| crystal | symmetry | theory | remark | formation energy from the elements [eV atom⁻¹] |
|---|---|---|---|---|
| CdSnSbBi | R3m, No. 160 | PBE | - | 0.1 |
| Al₃AgGd | I4mm, No. 107 | MACE-MPA-0 (machine-learned potential) | - | -0.4 |
| Al₃Ga₂ScN₆ | P3m1, No. 156 | r²SCAN | doubtful: it includes the strain energy of another functional's geometry | -1.3 |
| Fe₆Pr₃Ge₂ | Im3̄m, No. 229 | PBE | - | -0.1 |